With scalar-relativistic r²SCAN, we obtain for the Cu + Pd system (two neutral atoms in free space) (lowest-energy state found, separate α and β spatial orbitals) a N↑ − N↓ at 0.3 Å separation of 1, a N↑ − N↓ at 0.35 Å separation of 1, a N↑ − N↓ at 0.4 Å separation of 3, a N↑ − N↓ at 0.45 Å separation of 1, a N↑ − N↓ at 0.5 Å separation of 1 and a N↑ − N↓ at 0.6 Å separation of 1.
With ωB97M-V/C-PCM//B3LYP-D4 with no outer waters, we obtain for the aqueous complexation reaction [In(H2O)6]3+ + CH5N = [In(CH5N)(H2O)5]3+ + H2O (ligand, in any protonation state: methylamine) (remark: the same calculation in ωB97M-V/SMD missed its lab check) a log10 of the stability constant at 25 °C of 9.1.
Calculations on an interstitial O2 molecule in a-InGaZnO of composition In:Ga:Zn = 3:1:1 (site by a void, relaxed structure for q = 0: triplet O2, zero metal coordination on each O) with HISS (remark: a learned potential made the glass; not checked against measurements, and a related check on crystals missed; one site in one model; includes a lasting rearrangement of the glass) yield a (0/2-) CTL below the CBM of 0.81 eV, a (0/1-) CTL below the CBM of 0.79 eV and a (1-/2-) CTL below the CBM of 0.84 eV.
Calculations on Cu on B's site in HfB2 [P6/mmm] with DFT-r2SCAN yield a Bader charge on Cu of -0.89 e, a Cu site moment, m(Cu) of 0.0 Bohr magnetons, a V_rel of 9.2 Å^3 and a shortest Cu-B interatomic distance of 1.95 Å.